| compound | symmetry | theory | result |
|---|---|---|---|
| NbNi₄Rh | F4̄3m, no. 216 | r2SCAN | stiffness matrix element C11 403 GPa; stiffness matrix element C12 164 GPa; stiffness matrix element C44 129 GPa |
| BiGa2AlSe6 | C2/c | r2SCAN+rVV10 | stiffness matrix element C44 7.1 GPa; stiffness matrix element C55 12.1 GPa; stiffness matrix element C66 8.1 GPa; stiffness matrix element C15 0.9 GPa; stiffness matrix element C25 -5.4 GPa; stiffness matrix element C35 -15.4 GPa |